Computed values

Compound; Space group; System; Method; Remark; Average nearest-neighbor outward relaxation at the defect site [Å]; Maximum host-atom displacement [Å]
Zr8NO3; C2/m; neutral Zr monovacancy (site 2 of 3), 36 atoms per supercell; r²SCAN; -; 0.132; 0.146
In7N2P2Sb3; R3m; neutral In monovacancy (site 5 of 7), 42 atoms per supercell; r²SCAN; -; 0.722; 0.723
AlAgZr2; P4/mmm; neutral Al monovacancy, 32 atoms per supercell; r²SCAN; -; -0.043; 0.123
Al5GaP3Sb3; Pmm2; neutral Al monovacancy (next to 4 P), 24 atoms per supercell; r²SCAN; -; 0.090; 0.196
ZnTi6Te2; P-62m; neutral Ti monovacancy (11-fold site), 27 atoms per supercell; r²SCAN; -; -0.022; 0.089
GeSi7; R3m; neutral Si-on-Ge antisite (site 1 of 2), 48-atom cell; r²SCAN; -; -0.033; 0.034
NaRbSe; P4/nmm; neutral Na on the Rb site, 24 atoms per supercell; r²SCAN; -; -0.045; 0.134
Sr2GdRuO6; P21/c; neutral Sr-on-Gd antisite, 40-atom cell; GGA-PBEsol; not the ground state; 0.107; 0.158
Cu2BaSb2Se6; P-1; neutral Cu monovacancy, 33 atoms per supercell; r²SCAN; -; 0.639; 1.354
Al4HfSc; F-43m; neutral Sc on the Al site, 48 atoms per supercell; r²SCAN; -; 0.036; 0.043
Ga2ZnBa8; P-1; neutral Ga monovacancy, 33 atoms per supercell; r²SCAN; -; 0.085; 0.380
W2V2S5Se3; P3m1; neutral V vacancy (next to 6 S), 36-atom cell; r²SCAN+D3(BJ); -; 0.392; 1.018
ZnCd6MgS8; P-42m; neutral Mg on the Cd site (site 1 of 3), 32 atoms per supercell; r²SCAN; -; -0.082; 0.083
Mg4SrGe3; P4/mmm; neutral Mg monovacancy, 32 atoms per supercell; r²SCAN; -; 0.023; 0.178
Ta3HfC4; I4/mmm; neutral Ta monovacancy (site 2 of 2), 32 atoms per supercell; r²SCAN; -; 0.075; 0.109
SnGe5Se3Te3; Cm; neutral Ge vacancy (site 1 of 5), 36-atom cell; r²SCAN; -; 0.059; 0.438